At the r2SCAN on r2SCAN+rVV10 geometries level, a surface N atom (bonded to 2 H, and to C of the adsorbate; donating an H bond to N; 0.5 Å below the adsorbate-free surface's top heavy atom) beside reacted Mo(CO)6 (turned into C6H2MoNO6 (with NH2 from the slab, on Si)) on amorphous Si3N4 with 4.3 NH2 and 4.3 NH per nm² (coverage 0.86 per nm²) (remark: one small patch, and a learned potential made the glass; the surface is metastable, as it has a lower form; other products may be lower) shows a Bader charge of N (ground state) of -1.38 e and a Bader charge of N (with the core hole, counting its charge) of -1.32 e.